First-principles data

We ran PBE on a two-dimensional structure of TaSnS$_3$Se [Pm, No. 6] (1 monolayer) (remark: doubtful: it includes the strain energy of another functional's geometry) and found that its E$_{form}$ is -0.65 eV atom⁻¹. We ran MACE-MPA-0 (machine-learned potential) on ZrSiN$_2$O [Cm, No. 8] and found that its E$_{form}$ is -1.72 eV atom⁻¹. When ZrPtGe [F$\bar{4}$3m, No. 216] is calculated with PBE (remark: doubtful: it includes the strain energy of another functional's geometry), the E$_{form}$ is -1.00 eV atom⁻¹. When TiAl$_2$GaO$_6$ [R3, No. 146] is calculated with PBEsol, the E$_{form}$ is -2.69 eV atom⁻¹.